Calculated properties

At the r2SCAN+rVV10 level, the reaction Zr(acnac)* + F* + Hacnac(g) → Zr(acnac)2* + HF(g) (acnac = 4-iminopent-2-en-2-olate) at a top Zr atom (originally bonded to 6 F; already out on the surface, 6.4 Å from its lattice site) on fluorinated m-ZrO₂(-111) with 18.0 F/nm² (rebuilt surface geometry, in-plane cell area 1.33 nm²) (remark: not checked against measurements; includes a rearrangement of the surface; the surface has many rebuilt forms, and lower ones may exist; the surface is metastable, as it has a lower form) shows a ΔE_rxn for the ligand-uptake step of -0.60 eV.